r2SCAN + spin-orbit coupling predicts that tetragonal Rb2TlVSe4 in No. 121 has an energy separation of the spin-split valence bands of 12 meV, a coefficient α of the SOC-induced valence-band spin splitting of 0.10 eV Å and a conduction-band spin splitting of 0.00 meV.